Calculations on BaPbS2 in P4/mmm, No. 123 with r2SCAN meta-GGA yield an electronic contribution to the dielectric constant from r2SCAN of 8.47.
With r2SCAN+rVV10, we obtain for hexagonal antiperovskite NaBa3N an α_sol (flat surface) of 55 %, a quasi-static Q_LSPR (−ε_1/ε_2) at 633 nm of 0.42 and a R(633 nm) of 41 %.